Within binary-encounter-Bethe (BEB) theory on Hartree-Fock orbitals with an ωB97M-V threshold, gaseous In(acac) (name: (acetylacetonato)indium) (remark: not checked against measurements) is found to have a total electron-impact ionization cross section at 70 eV of 17.5 Å², a total electron-impact ionization cross section at 100 eV of 17.4 Å², a total electron-impact ionization cross section at 200 eV of 14.4 Å², a total electron-impact ionization cross section at 500 eV of 8.79 Å² and a total electron-impact ionization cross section at 1000 eV of 5.43 Å². gaseous MoOCl (name: chlorooxomolybdenum) was studied in binary-encounter-Bethe (BEB) theory on Hartree-Fock orbitals with an ωB97M-V threshold (remark: not checked against measurements; Hartree-Fock's electronic state may differ from DFT's), where its total electron-impact ionization cross section at 70 eV equals 8.67 Å², its total electron-impact ionization cross section at 100 eV equals 8.55 Å², its total electron-impact ionization cross section at 200 eV equals 6.95 Å², its total electron-impact ionization cross section at 500 eV equals 4.17 Å² and its total electron-impact ionization cross section at 1000 eV equals 2.55 Å². Within binary-encounter-Bethe (BEB) theory on Hartree-Fock orbitals with an ωB97M-V threshold, gaseous SiCpCl (name: chloro(cyclopentadienyl)silicon) (remark: not checked against measurements) is found to have a total electron-impact ionization cross section at 70 eV of 17.1 Å², a total electron-impact ionization cross section at 100 eV of 16.3 Å², a total electron-impact ionization cross section at 200 eV of 12.6 Å², a total electron-impact ionization cross section at 500 eV of 7.27 Å² and a total electron-impact ionization cross section at 1000 eV of 4.37 Å². Within binary-encounter-Bethe (BEB) theory on Hartree-Fock orbitals with an ωB97M-V threshold, gaseous AsH2(vinyl) (name: vinylarsine) (remark: not checked against measurements) is found to have a total electron-impact ionization cross section at 70 eV of 9.52 Å², a total electron-impact ionization cross section at 100 eV of 8.99 Å², a total electron-impact ionization cross section at 200 eV of 6.82 Å², a total electron-impact ionization cross section at 500 eV of 3.87 Å² and a total electron-impact ionization cross section at 1000 eV of 2.31 Å². Within binary-encounter-Bethe (BEB) theory on Hartree-Fock orbitals with an ωB97M-V threshold, gaseous FeCl2(CO)3 (name: tricarbonyldichloroiron) (remark: not checked against measurements; Hartree-Fock's electronic state may differ from DFT's; a ground state's spin is unsure) is found to have a total electron-impact ionization cross section at 70 eV of 16.2 Å², a total electron-impact ionization cross section at 100 eV of 16.3 Å², a total electron-impact ionization cross section at 200 eV of 13.7 Å², a total electron-impact ionization cross section at 500 eV of 8.49 Å² and a total electron-impact ionization cross section at 1000 eV of 5.29 Å². gaseous SiMe3(CH2Ph) (name: (benzyl)trimethylsilane) was studied in binary-encounter-Bethe (BEB) theory on Hartree-Fock orbitals with an ωB97M-V threshold (remark: not checked against measurements), where its total electron-impact ionization cross section at 70 eV equals 26.9 Å², its total electron-impact ionization cross section at 100 eV equals 26.0 Å², its total electron-impact ionization cross section at 200 eV equals 20.4 Å², its total electron-impact ionization cross section at 500 eV equals 11.9 Å² and its total electron-impact ionization cross section at 1000 eV equals 7.15 Å². Within binary-encounter-Bethe (BEB) theory on Hartree-Fock orbitals with an ωB97M-V threshold, gaseous GaFCl (name: chlorofluorogallium) (remark: not checked against measurements) is found to have a total electron-impact ionization cross section at 70 eV of 6.58 Å², a total electron-impact ionization cross section at 100 eV of 6.59 Å², a total electron-impact ionization cross section at 200 eV of 5.56 Å², a total electron-impact ionization cross section at 500 eV of 3.55 Å² and a total electron-impact ionization cross section at 1000 eV of 2.26 Å². Within binary-encounter-Bethe (BEB) theory on Hartree-Fock orbitals with an ωB97M-V threshold, gaseous SeMe(SMe) (name: (methanethiolato)(methyl)selenium) (remark: not checked against measurements) is found to have a total electron-impact ionization cross section at 70 eV of 13.8 Å², a total electron-impact ionization cross section at 100 eV of 13.0 Å², a total electron-impact ionization cross section at 200 eV of 9.87 Å², a total electron-impact ionization cross section at 500 eV of 5.58 Å² and a total electron-impact ionization cross section at 1000 eV of 3.33 Å².